Relaxed structures from a DFT study of the aqueous cleavage of the Hf-O bond of Hf(OH)3-OHf(OH)3 (a cluster model of HfO2) by HF; no further explicit waters

They can include metastable forms and fragments. Learned potentials proposed many of the starting structures.

The reactants' complex (1 F, 7 H, 2 Hf and 7 O atoms, singlet), relaxed in B3LYP-D4 in a continuum of water:
17
pbc="F F F"
O 2.547 -1.643 -1.819
Hf 0.864 -1.701 -0.748
O -0.266 -3.262 -1.279
O 1.225 -1.918 1.185
O -0.095 -0.001 -1.086
Hf -1.054 1.465 -0.229
O -0.062 1.887 1.519
O -1.029 3.023 -1.463
O -2.921 0.965 0.199
F 1.185 0.317 2.827
H 3.425 -1.903 -1.509
H -0.41 -3.556 -2.19
H 1.244 -1.17 1.816
H -0.205 2.721 1.992
H -1.747 3.664 -1.571
H -3.349 0.105 0.083
H 0.646 1.008 2.273

The products' complex (1 F, 7 H, 2 Hf and 7 O atoms, singlet), relaxed in B3LYP-D4 in a continuum of water:
17
pbc="F F F"
O -1.555 0.504 -0.931
Hf -1.246 -1.22 -0.031
O -2.843 -2.371 -0.224
O 0.398 -2.06 -0.823
O -0.766 -0.858 1.882
Hf 1.898 1.581 0.071
O 0.418 2.487 -0.939
O 2.288 -0.053 -0.95
O 1.192 1.074 1.833
F 3.515 2.689 0.304
H -0.92 1.255 -0.976
H -3.668 -2.175 -0.69
H 0.397 -2.758 -1.493
H 0.058 3.348 -0.681
H 1.672 -0.826 -0.964
H 0.484 0.395 1.952
H -1.322 -1.011 2.659

An intermediate (1 F, 7 H, 2 Hf and 7 O atoms, singlet), relaxed in B3LYP-D4 in a continuum of water:
17
pbc="F F F"
O -1.834 1.087 -0.515
Hf -1.114 1.025 1.374
O -2.493 0.367 2.662
O -0.503 2.81 2.006
O 0.342 -0.256 1.151
Hf 1.502 -1.125 -0.22
O -0.17 -0.606 -1.677
O 1.172 -3.039 -0.755
O 2.686 0.019 -1.379
F 3.001 -1.615 0.994
H -2.183 1.873 -0.959
H -2.771 -0.555 2.758
H 0.405 3.144 1.974
H -0.836 0.087 -1.389
H 0.428 -3.316 -1.307
H 2.354 0.575 -2.098
H 0.014 -0.476 -2.62

An intermediate (1 F, 7 H, 2 Hf and 7 O atoms, singlet), relaxed in B3LYP-D4 in a continuum of water:
17
pbc="F F F"
O 0.643 -2.581 1.071
Hf -0.85 -1.366 0.65
O -2.439 -2.383 0.095
O -1.213 -0.171 2.185
O -0.26 -0.085 -0.858
Hf 1.081 1.702 -0.757
O 0.444 1.923 1.123
O 2.619 0.449 -1.14
O 0.045 2.4 -2.34
F 2.298 3.285 -0.7
H 1.26 -2.548 1.817
H -2.547 -3.337 -0.024
H -2.056 -0.01 2.635
H -0.174 1.353 1.619
H 2.496 -0.51 -1.12
H -0.897 2.234 -2.484
H -0.453 -0.357 -1.771
